DFT results

Compound	Space group	Method	Highest polar longitudinal frequency [cm-1]
Ba₃Mn₂TiO₉	No. 194	r²SCAN+U and HSE06	706
MgFe₂O₄	No. 63	r²SCAN+U and HSE06	710
Ruddlesden–Popper Sr3Ti2O7	I4/mmm	r2SCAN meta-GGA	742
K3Au3Sb2	R-3m	r²SCAN and r²SCAN+rVV10	198